Computed values

Compound	Space group	Case	Method	Remark	Result	measured
ordered HfSi$_{0.5}$Ge$_{0.5}$O$_{4}$	I$\bar{4}$m2, tetragonal	-	DFT (LDA)	-	volume 11 Å³ per atom	-
Au$_{2}$AgAl	P4/mmm, tetragonal	-	WC	-	density of states within about 0.2 eV of the Fermi level 0.264 states/eV per atom; mean Fermi velocity 10.72 10⁵ m/s	-
In$_{2}$SnCl$_{2}$Br$_{2}$	C2/m, monoclinic	-	SCAN+rVV10	-	volume 32 Å³ per atom	-
Mg2PdO4	Cmmm	-	DFT-PBEsol	-	lowest optical phonon at the zone centre (negative if imaginary) 166.8 cm⁻¹; mean electronic relative permittivity 4.853; mean lattice thermal conductivity at 300 K 24.48 W/(m K); mean lattice thermal conductivity at 300 K with a single isotope of each element 25.83 W/(m K); long-wavelength refractive index (mean over directions) 2.203	-
In5GaSe3S3	P3m1	+0.75% biaxial strain in the (0001) plane	r²SCAN+D3(BJ)	-	lowest optical phonon at the zone centre (negative if imaginary) 15.83 cm⁻¹	-
NiCuGa2	I-4m2	-	RPA@r²SCAN	-	energy of formation -0.2 eV per atom	-
orthorhombic Cu$_{2}$GeSe$_{3}$	-	-	SG4	-	computed band gap 0.0 eV	band gap = 0.8 eV
Zn$_{2}$SiO$_{4}$	Imma, orthorhombic	-	hybrid DFT (HSE06)	without LO-TO splitting	top optical phonon 774 cm⁻¹	-